Computed values

Formula	System	Theory	Result
product complex of the gas-phase ligand exchange Rh(acac)(cod) + AlI3 → Rh(cod)I + Al(acac)I2	singlet; acac: acetylacetonate, cod: 1,5-cyclooctadiene	ωB97X-D3(BJ)	Al-O distance (bond that the reaction forms) 1.81 Å; Al-O Mayer bond order (bond that the reaction forms) 1.58
product complex of the gas-phase ligand exchange Pt(acac)2 + Al(CH3)2Cl → Pt(acac)Cl + Al(acac)(CH3)2	singlet; acac: acetylacetonate	ωB97X-D3(BJ)	Al-O distance (bond that the reaction forms) 1.87 Å; Al-O Mayer bond order (bond that the reaction forms) 1.25
product complex of the gas-phase protolysis Al(CH3CH(CH3)O)(CH3)2 + HBr → Al(CH3)2Br + CH3CH(CH3)OH	singlet	ωB97X-D3(BJ)	Al-O distance (bond that the reaction breaks) 1.95 Å; Al-O Mayer bond order (bond that the reaction breaks) 0.49; H-Br distance (bond that the reaction breaks) 3.62 Å; H-Br Mayer bond order (bond that the reaction breaks) 0.00; Al-Br distance (bond that the reaction forms) 2.33 Å; Al-Br Mayer bond order (bond that the reaction forms) 0.96
an intermediate of the gas-phase ligand exchange Cu(acac)2 + Al(C2H5)3 → Cu(C2H5)(acac) + Al(C2H5)2(acac)	doublet, with both the old and the new bonds; acac: acetylacetonate	ωB97X-D3(BJ)	Al-O distance (bond that the reaction forms) 1.84 Å; Al-O Mayer bond order (bond that the reaction forms) 0.59